Compound	Symmetry	Theory	Remark	Mean electron effective mass [m_e]
Pb₃Sn₂S₂Te₃	Cm, monoclinic	BEEF-vdW	doubtful	0.16
ScBaGeF	P4/nmm, tetragonal	PBEsol	-	2.30
Ta₂Ca₃O₈	C2/m, monoclinic	PBEsol	doubtful: two programs disagree under PBEsol	0.49
Pb₆S₅Se	C2/m, monoclinic	r2SCAN	doubtful	0.17
NaAuBaTe2	P2/c	PBEsol	-	0.44
Hg₂Cu₄SiGeS₈	Pm, monoclinic	PBEsol+U	-	0.12
AlIn₂PSb₂	I-4m2, tetragonal	PBEsol+D3	-	0.04
AsSeBr	P6₃mc, hexagonal	r2SCAN+D3(BJ)	-	0.45
LaY3O4Br2I2	I4mm	r2SCAN+D3(BJ)	-	1.70
Y₄MgCaO₈	Amm2, orthorhombic	PBEsol	-	0.89
Ca2SeF2	I4/mmm	HSE06	-	1.30
AuCuRb₂O₄	Amm2, orthorhombic	r2SCAN	-	1.66